Simulation summary

r2SCAN+U run on orthorhombic thallium manganese chloride (TlMnCl3) [Pnma] finished: ⟨μ_spin(Mn)⟩ including induced moments = 5 Bohr magnetons
DFT (r2SCAN) run on trigonal magnesium hexafluorogermanate (MgGeF6) [P312] finished: electron effective mass for density of states calculations = 0.62 m_0, effective density of states for electrons at T = 300 K = 1.2e+19 cm^-3, effective mass of a hole (m*h) = 13 m_0, hole DOS mass mdh = 29 m_0, effective density of states for holes at T = 300 K = 4e+21 cm^-3, VB1–VB2 splitting = 0.00 eV
r2SCAN+rVV10 run on triclinic TlRuBrCl6 [P1] finished: unsigned on-site spin magnetic moment (Ru, w/ SOC) = 1.23 Bohr magnetons
DFT (r2SCAN) run on AgAu14Al [P4/mmm] finished: volume-normalised absorption cross-section of a small spherical particle in water over 400–700 nm = 30 μm²/μm³, volume-normalised absorption cross-section of a small spherical particle in water over 700–1350 nm = 1.3 μm²/μm³
r2SCAN + spin-orbit coupling run on orthorhombic BaCu2ZrSe4 [I222] finished: valence-band spin splitting = 0.00 meV, energy separation of the spin-split conduction bands = 32 meV
r2SCAN+U run on monoclinic Li2NiRh2O6 [C2/m] finished: Vzz(Li) = 0.06 ×10²¹ V/m², ηQ(Li) = 0.03, size of the Li NMR quadrupolar coupling CQ = 0.059 MHz, highest NQR transition frequency for Li = 0.029 MHz, Vzz(Ni) = 0.61 ×10²¹ V/m², ηQ(Ni) = 0.07
DFT (r2SCAN) run on tetragonal La2PtZn7 [P-4m2] finished: ε2^inter(3 eV) = 6.7, ε2^inter(5 eV) = 7.7
DFT (r2SCAN) run on TiCrB2 [Amm2] finished: formation energy per atom = -0.72 eV/atom